Q: What does SevenNet-l3i5+D3(BJ) (machine-learned potential) give for willemite-II Si₃N₄ (+0.5% biaxial strain in the (111) plane)?
A: The ΔE vs. the undeformed cell is 0.911 meV atom⁻¹ and the ⟨σ∥⟩ (tension positive) is 3.024 GPa.

Task: estimate the PBEsol result for rhombohedral Ga₆AlN₃As₄ in R3m (+2% biaxial strain in the (0001) plane).
Answer: ΔE vs. the undeformed cell 7.342 meV atom⁻¹ and ⟨σ∥⟩ (tension positive) 3.251 GPa